Computed values

zinc telluride (ZnTe), interstitial Mg atom (Mg_i) by DD-RSH-CAM (remark: a lower state may be missing; the guest may have taken a host atom's site; a further charge may be stable; this method missed its lab check) -> lowest stable charge state q 0.00 e
indium-doped wurtzite AlN, 25% of cation sites, column-ordered along the c direction, Al36In12N48 supercell, cell relaxed to zero stress, no domain walls by r²SCAN (remark: not checked against measurements) -> piezoelectric constant e33 1.34 C m⁻², piezoelectric constant e31 -0.57 C m⁻², piezoelectric constant e15 -0.35 C m⁻², e31,f -0.97 C m⁻²
ruthenium monosilicide (RuSi) (space group Pm-3m), hydrogen displaced off-center from the silicon lattice site by GGA-PBEsol (remark: not checked against measurements) -> formation energy relative to the most stable H site in the extreme Ru-rich limit, where a native defect has zero formation energy 0.00 eV, formation energy relative to the most stable H site in the extreme Si-rich limit, where a native defect has zero formation energy 1.44 eV, formation energy above that of the most favorable H site, for chemical potentials at the middle of their allowed range 0.00 eV
elementary step IrCl(CO)3* + O* → IrCl(CO)2* + CO2* on Ir(111) by harmonic transition-state theory on rev-vdW-DF2 (remark: this method missed its lab check on barriers; the saddle is only one stage's, and another may be higher; DFT didn't follow the whole path) -> log10 of the site-normalized forward rate constant in s⁻¹ at unit coverages, 200 °C 0.1, log10 of the site-normalized forward rate constant in s⁻¹ at unit coverages, 300 °C 2.3, log10 of the site-normalized forward rate constant in s⁻¹ at unit coverages, 400 °C 3.8, log10 k_b (s⁻¹ per site, unit coverages) at 300 °C 2.2
amorphous form of Ga2O3, O atom (bonded to 2 Ga at 1.79 Å), pristine, quenched model 2 by r²SCAN (remark: such values missed their lab check; a learned potential made the glass; the sign means little, as η is near 1) -> ¹⁷O NMR quadrupolar coupling parameter C_Q 4.61 MHz, electric-field-gradient (EFG) asymmetry η 1
metallic lead (Pb) (space group Fm-3m), (9 -1 1)-oriented surface, vicinal to (100), no surface reconstruction by GGA-PBEsol (remark: not checked against measurements) -> surface energy 0.45 J/m^2
third transition state in the aqueous cleavage of the Si-H bond of SiH(SiH3)2-H (a cluster model of silicon) by OH⁻ with N(CH3)4⁺, 3 further explicit waters, etchant at 1 mol/L, its parts already together, associative path; at this point: H transfer by B3LYP-D4/C-PCM -> Si(central)–H(leaving) bond length 3.453 Å, magnitude of the imaginary wavenumber 713 1/cm
4H-SiC (space group P63mc), Sc on C's site, on the 2b site with 4 Si neighbours at a mean 1.88 Å, with the pure elements as reservoirs by r2SCAN with HSE06 band edges (remark: not converged with the cell's size; not checked against measurements) -> formation energy with the Fermi level at midgap 7.45 eV, equilibrium charge state for a mid-gap Fermi level 1 e
gallium(III) arsenide (GaAs), Ga-on-As antisite (Ga_As), charge -1, spin 1/2, about C3v symmetry, nucleus: Ga with 4 Ga at 2.38 to 2.55 Å, part of the defect and with the most spin by PBEsol on HSE06 geometries (remark: the isotropic part lacks core polarization) -> gallium-69 contact hyperfine constant -5.65 MHz, anisotropic part (A∥ − a_iso)/2 of the ⁶⁹Ga hyperfine interaction 52.5 MHz
amorphous SiO2 with 4.1 OH per nm², reaction BuNH2 → C4H10N* + H* (by N-H scission, opening one of the surface's Si-O bonds; BuNH2 = butylamine), 1.45 nm² cell by r2SCAN+rVV10 (remark: this method missed its lab check on barriers; one patch of a glass that a learned potential made; the slab has a lower form) -> ΔE‡ (from the adsorbed state) 1.56 eV, E_TS − E(separated reactants) 0.25 eV
c-indium(III) oxide, native O interstitial (O_i), total magnetic moment 0 μB for q = +2 and 1 μB for q = +1, metastable configuration at q = +2 by HISS (remark: a lower electronic state was found; one vibration describes it poorly; from an extrapolated curve; such values missed their lab check) -> dimensionless Huang–Rhys coupling constant S for the defect relaxing in charge state +1 from its charge +2 geometry 120
gas-phase dissociative ionization e⁻ + GaEt → Ga + C2H5⁺ + 2 e⁻ by B2GP-PLYP-D3(BJ)//ωB97X-D3(BJ) (remark: not checked against measurements) -> thermodynamic energy threshold E_thr at 0 K 10.49 eV
gaseous CBr2I2, name: dibromodiiodomethane by ωB97M-V//ωB97X-D3(BJ) -> contribution of iodine 5p atomic orbitals to the molecular orbital that loses an electron on vertical ionization 96 %, contribution of bromine 4p atomic orbitals to the molecular orbital that loses an electron on vertical ionization 4 %, RMS radius of the orbital vacated by vertical ionization 2.3 Å
solution equilibrium C3H4O4 ⇄ C3H3O4⁻ + H⁺ (solvent: water), ligand, in any protonation state: malonate by PBE0-D3(BJ)/SMD//B3LYP-D4 with no outer waters and a literature proton hydration energy (remark: the same calculation in ωB97M-V/SMD missed its lab check; the method's mean absolute error on like measurements is 3.8 log units) -> pKa (25 °C) 0.8
monoclinic HfO2 (space group P21/c), Mo on Hf's site, charge -2, spin 1, about C1 symmetry, nucleus: O with 2 Hf at 1.98 to 2.07 Å and 1 Mo at 2.17 Å, 2.17 Å from the atom with the most spin by PBEsol on HSE06 geometries (remark: this charge is never the stable one) -> ¹⁷O isotropic hyperfine coupling constant 2.72 MHz, b(¹⁷O) in A∥ = a + 2b -1.25 MHz, eQV_zz/h at the ¹⁷O nucleus -1.90 MHz, net unpaired spin inside the atomic Voronoi polyhedron 0.033 electrons
α-Al2O3 (0001) (hydroxylated, bridging OH: 15.3 nm⁻²), O atom (in Cl2HHfO; bonded to H and Hf; accepting an H bond from O) of the adsorbed product of the step O-HfCl3* + H2O → O-HfCl2(OH)* + HCl (earlier: HfCl4 binds at O-H and loses Cl as HCl), surface concentration Γ = 0.73 nm⁻² by r2SCAN on r2SCAN+rVV10 geometries (remark: the product may have lower forms) -> Bader effective charge of oxygen in the ground state -1.29 e, Q_Bader of O (final state, incl. core-hole charge) -0.77 e, extra electrons in the adsorbate's Bader volumes with the core hole relative to the ground state (overestimate of charge transfer) 0.19